| crystal | symmetry | system | functional | remark | result |
|---|---|---|---|---|---|
| HfSiO4 | I41/amd | Zn on Hf's site, net spin 1 μB at charge +1 and 0 μB at charge 0 | DD-r2SCAN + one-dimensional multiphonon theory with HSE06 coupling | the same atoms are lower as another defect; from an extrapolated curve; near or past the s-wave limit, so it only shows fast capture; such values missed their lab check badly, and real capture can be far faster | direct nonradiative multiphonon hole capture cross section at T = 300 K, initial charge state 0 9.5e-14 cm² |
| a shorted capacitor of polar (Pca21) Hf0.5Zr0.5O2 (001) between RuAl(110) electrodes | - | 8 cation planes thick, ordered alloy, CsCl-type RuAl strained to fit the film, abrupt single-domain model, polarization counted from cubic fluorite, with 1/2 O added and 1/2 H added for each outermost cation at its top interface, polarized toward the top interface | RPBE on r2SCAN+rVV10 geometries | not checked against measurements | out-of-plane electric field in the film (negative when opposite to the polarization) 1.4 MV/cm |
| clean (2 × 1) Si(001) surface | - | band of the antisymmetric Si-C stretch of C bonded to four Si (mixed with the bend of SiH bonded to C and two Si; skeletal bend at C bonded to four Si; one mode per cell) at the reacting site after the step SiH2Cl2(g) → SiHCl2* + H* (at the two atoms of one dimer (bare Si and bare C)), 2.4 nm² cell | r2SCAN+rVV10 | the product may have lower forms | bond length averaged over the stretching bonds 1.968 Å; interatomic force constant along the bond axis, from the Cartesian Hessian 6.9 eV/Å² |
| atomic F adsorbed on Si-terminated TaSi2(10-12) precovered with 19.6 F per nm² | - | 1.53 nm² cell | optB88-vdW//rev-vdW-DF2 | the same calculation in rev-vdW-DF2 missed its lab check on clean surfaces; the surface itself rearranges; the layer rearranges into a lower form than its reference; the layer has a lower arrangement that the search missed; may include a further rebuilding of the surface | energy of adsorption (negative = exothermic) -5.27 eV; adsorption energy penalty vs. the clean surface (positive = weaker binding) -0.19 eV |
| β-Si$_3$N$_4$(0001) slab capped with 6.0 NH$_2$/nm² and 6.0 NH/nm² | - | etch step (*N)2(*NH)Si(OH) + H2O(g) + NH3(g) → (*N)(*NH)Si(OH)2 + *NH + NH3(g) (H2O breaking the Si-N back bond (to *N), with NH3 as the proton's relay), 1.50 nm² cell | HSE06-D3(BJ)//r2SCAN+rVV10 with a ωB97M-V cluster correction | not checked against measurements | co-adsorption energy of the two reactant molecules (negative if bound) -0.87 eV; E(separated products) − E(separated reactants) 0.96 eV; energy change on forming the adsorbed products from the separated reactants 0.65 eV |
| amorphous HfO$_2$ sandwiched between TaN(001) electrodes with 4.8 additional O atoms/nm² | - | N atom (bonded to 5 Ta at 2.11 to 2.28 Å; 2.5 Å from the defect's centre; in the electrode's outer plane) at interstitial O (1.9 Å into the amorphous HfO2 from the electrode's outer plane) in a stack | PBEsol ΔSCF on r2SCAN geometries | atoms' shifts narrowly missed their lab check; one small model of the interface; the stack has a lower, rebuilt form; includes a wider rearrangement of the stack | N 1s core-level shift relative to the same atom in the defect-free structure -0.34 eV; N 1s core-level shift in the initial-state approximation, with respect to the same atom in the absence of the defect -0.45 eV; final-state contribution to the N 1s core-level shift relative to the same atom without the defect 0.11 eV |
| missing oxygen atom in amorphous In-Sn-Zn oxide with In, Sn and Zn in the atomic ratio 3:1:2 | - | mean over sites, Fermi level at the conduction band minimum, against ½O2 | HISS | a learned potential made the glass; not checked against measurements | E$_f$ (q = +2) 3.23 eV |
| HCOOH* dissociating to COOH* + H* on Ru(10-15) at 1.2 chd/nm² | - | 1.69 nm² cell, chd: 1,3-cyclohexadiene | r2SCAN+rVV10//rev-vdW-DF2 | the same calculation in rev-vdW-DF2 missed its lab check on clean surfaces' barriers; any barrier to entering the layer is left out; the saddle is mainly another motion than the bond's breaking | transition-state energy referenced to the vapor-phase reactant -1.16 eV |